Computed values

We ran HSE06 on r2SCAN geometries on a Zn atom (bonded to 4 O; 3.88 Å from the defect) at interstitial H (charge -1; as a hydroxyl; nearest metals Zn at 2.4 Å, Zn at 2.4 Å, Zn at 2.5 Å, Ga at 2.6 Å and Zn at 2.8 Å) in gallium zinc oxide (amorphous, 1 Ga per 5 Zn) (remark: such values missed their lab check; a learned potential made the glass; metals trap two of the electrons, and in HSE06 such forms are almost never as stable as charge +1) and found that its ⁶⁷Zn quadrupolar coupling constant C_Q is 19.0 MHz.

We ran LAK on r2SCAN geometries on a Zn atom (bonded to 4 O; 2.91 Å from the defect) at interstitial H (charge -1; as H on metal; nearest metals Ga at 1.6 Å, Zn at 2.2 Å, Ga at 2.5 Å, Zn at 2.9 Å and Zn at 3.0 Å) in gallium zinc oxide (amorphous, 1 Ga per 1 Zn) (remark: such values missed their lab check; a learned potential made the glass; usually not the lowest form at this charge) and found that its ⁶⁷Zn quadrupolar coupling constant C_Q is 24.5 MHz.

When a Zn atom (bonded to 4 O; to 5 O without the defect; 2.26 Å from the defect) at an O vacancy (charge +2; the missing O was bonded to 1 Ga and 3 Zn; nearest metals Ga at 1.8 Å, Zn at 2.2 Å, Zn at 2.3 Å, Zn at 2.3 Å and Zn at 3.1 Å) in gallium zinc oxide (amorphous, 1 Ga per 2 Zn) is calculated with r2SCAN (remark: such values missed their lab check; a learned potential made the glass), the ⁶⁷Zn quadrupolar coupling constant C_Q is 32.9 MHz and the quadrupolar asymmetry is 0.14.

When a Zn atom (bonded to 4 O at 1.94 to 2.27 Å) in indium zinc oxide (amorphous, 1 In per 2 Zn) (quenched structure 3, no defects) is calculated with r2SCAN (remark: such values missed their lab check; a learned potential made the glass), the ⁶⁷Zn quadrupolar coupling constant C_Q is 34.6 MHz and the quadrupolar asymmetry is 0.22.

We ran HSE06 on r2SCAN geometries on a Zn atom (bonded to 4 O at 1.95 to 2.00 Å) in indium zinc oxide (amorphous, 1 In per 5 Zn) (quenched structure 5, no defects) (remark: such values missed their lab check; a learned potential made the glass) and found that its ⁶⁷Zn quadrupolar coupling constant C_Q is 15.4 MHz.